Compound  Space group  Method  Remark  BiSbO3–InSbO3 mixing energy (Pna21 endmembers as reference) [meV/atom]
In3BiSb4O12  P1  r2SCAN+D4  doubtful: it includes the strain energy of another functional's geometry  17.58